Calculated properties

Crystal  Space group  Case  Method  Result  observed
ZrRuSn  P4/nmm  -  r2SCAN  electronic density of states N(EF) with SO coupling 0.28 per eV per atom  -
MgIrGe  P-62m  -  r2SCAN  average QTAIM atomic volume of Mg 5.5 Å³; average QTAIM atomic volume of Ir 23.7 Å³; average QTAIM atomic volume of Ge 18.5 Å³  -
Rb2CoS2  No. 72  -  r2SCAN  mean local plus induced spin moment per Co atom 2.79 μ_B  -
Ba5In2As  I4/mcm  -  r2SCAN  modulus of the arsenic nuclear quadrupole coupling e²Qq/h 30.2 MHz; As NQR frequency ν_NQR (highest line) 15.1 MHz  -
CaY3In2  No. 51  -  r2SCAN  Ca 3d PDOS at EF (states/eV/Ca atom) 0.12; Y 4d PDOS at EF (states/eV/Y atom) 0.71; In 5s PDOS at EF (states/eV/In atom) 0.005; In 5p PDOS at EF (states/eV/In atom) 0.14  -
Ti2VB2  No. 127  -  r2SCAN  normalized volume derivative of the magnetic moment, (V/M)(dM/dV) 1.61; modulus of hydrostatic compression 195 GPa  -
C8H10CuN8O6  P-1  -  r2SCAN+rVV10  absolute difference between majority- and minority-spin VBM energies 0.07 eV; opposite-spin conduction band edge above the CBM 1.48 eV  -
Ta2NiSi  No. 38  -  r2SCAN  average net Bader charge per Ta atom 1.07 e; average net Bader charge per Ni atom -1.23 e; average net Bader charge per Si atom -0.91 e  -
TiFe4Rh  F-43m  -  r2SCAN  R(450 nm) 52 %; R(550 nm) 61 %; R(633 nm) 65 %; R(650 nm) 65 %  -
RhGe13Si17P  No. 6  -  r2SCAN  unscreened plasma frequency 1.51 eV; square root of the mean-square Fermi velocity 6.37 ×10⁵ m/s; λ × ρ0 147 ×10⁻¹⁶ Ω m²; minimum unscreened plasma frequency 0.02 eV; ωp,max 2.30 eV; figure of merit ρλ along the optimal transport axis 66.6 ×10⁻¹⁶ Ω m²  -
Cr2XeF10  No. 2  -  r2SCAN+U+rVV10  μ_0M_s 0.12 T  -
Ti2SbTe2  No. 166  recoil-free γ-ray resonance absorption by antimony-121  r2SCAN+rVV10  isomeric shift of Sb referred to InSb 1.19 mm/s; nuclear quadrupole coupling constant of antimony 2.37 mm/s; main component Vzz of the EFG tensor at Sb -5.41 ×10²¹ V/m²; electric field gradient asymmetry η at the antimony nucleus 0.00  -
La8IrIn2  C2/m  -  r2SCAN  lanthanum 5d occupation number per atom 2.3; lanthanum 5d band centre (filled states only, Fermi level at zero) -1.40 eV; lanthanum 4f occupation number per atom 0.1; lanthanum 4f band centre (filled states only, Fermi level at zero) -1.16 eV; iridium 5d occupation number per atom 7.9; iridium 5d band centre (filled states only, Fermi level at zero) -2.88 eV  -
MgMnSnCl6  P-31c  -  r2SCAN+U+rVV10  valence-band hole effective mass within the ab plane 1.3 m_e; effective mass of holes in the c direction 0.85 m_e  -
Y6OsO12  No. 148  -  r2SCAN  total magnetic moment per atom 0.00 μ_B/atom  -
Mg2Ag2Al  No. 15  -  r2SCAN  main component Vzz of the EFG tensor at Mg 0.15 ×10²¹ V/m²; electric field gradient asymmetry η at the magnesium nucleus 0.59; modulus of the magnesium nuclear quadrupole coupling e²Qq/h 0.733 MHz; Mg NQR frequency ν_NQR (highest line) 0.208 MHz; main component Vzz of the EFG tensor at Ag 4.15 ×10²¹ V/m²; electric field gradient asymmetry η at the silver nucleus 0.61  -
Mg2Ag4ZnGa2  No. 12  -  r2SCAN  ε2^inter(0.5 eV) 176; ε2^inter(0.75 eV) 81; ε2^inter(1 eV) 58; ε2^inter(1.25 eV) 38; ε2^inter(1.5 eV) 24; ε2^inter(2 eV) 15  -
La2S3  No. 122  -  r2SCAN+rVV10  heat of formation -2.52 eV atom⁻¹  La2S3 (phase not stated): formation enthalpy = -1180 kJ/mol, or -2.446 eV/atom (298 K, solution calorimetry)
Pd2Si  No. 139  -  r2SCAN  compression modulus 176 GPa  -
ZnTiF6  No. 148  -  r2SCAN  C15 -4.2 GPa  -
RhAl7  No. 225  -  r2SCAN  abs. cross section per particle volume (small sphere in water, 400–700 nm) 9.1 μm²/μm³; abs. cross section per particle volume (small sphere in water, 700–1350 nm) 2.3 μm²/μm³  -
BaSr3Zn3  No. 166  -  r2SCAN  ρλ along the worst axis 44.7 ×10⁻¹⁶ Ω m²; current spin polarisation P 27 %  -
Y2Fe3Ge4  No. 64  -  r2SCAN  largest on-site spin moment (sphere-integrated) 2.64 μ_B; energy difference E_non-AM − EAM between the most stable non-altermagnetic and altermagnetic orders -11 meV per magnetic atom  -
Fr3Y(AsO4)2  No. 164  -  r2SCAN  distance between the nearest arsenic and oxygen atoms 1.67 Å; distance between the nearest yttrium and oxygen atoms 2.26 Å; distance between the nearest francium and oxygen atoms 2.99 Å  -
Zr2In9  No. 164  -  r2SCAN  zirconium 4d occupation number per atom 3.3; zirconium 4d band centre (filled states only, Fermi level at zero) -2.14 eV; indium 5s occupation number per atom 1.1; indium 5s band centre (filled states only, Fermi level at zero) -5.80 eV; indium 5p occupation number per atom 2.0; indium 5p band centre (filled states only, Fermi level at zero) -3.64 eV  -
Y3CuAu2Cd2In  No. 38  -  r2SCAN  ρλ along the worst axis 28.8 ×10⁻¹⁶ Ω m²  -
MgRh2Sb  No. 123  -  r2SCAN  ε2^inter(0.5 eV) 20; ε2^inter(0.75 eV) 24; ε2^inter(1 eV) 16; ε2^inter(1.25 eV) 19; ε2^inter(1.5 eV) 16; ε2^inter(2 eV) 15  -
La2Mo2O9  No. 1  -  r2SCAN  G 24.0 GPa; E 64.1 GPa; Poisson's ratio ν 0.33; ρ_calc 5.44 g/cm3; modulus of hydrostatic compression 48.9 GPa; AU 4.0  -
K2Fe2O(BO3)2  No. 150  -  r2SCAN+U  valence-band hole effective mass within the ab plane 8.4 m_e  -
FeTi3Te6  No. 148  -  r2SCAN  total magnetic moment per atom 0.20 μ_B/atom  -
Ru4ZnP2  No. 62  -  r2SCAN  heat of formation -0.46 eV atom⁻¹  -
KNbOBr2Cl2  C2  -  r2SCAN+rVV10  electron effective mass along a direction 3° from [001] 0.99 m_e; electron mass parallel to the b-axis 8.4 m_e; electron effective mass at 3° from the normal to the bc plane 15 m_e  -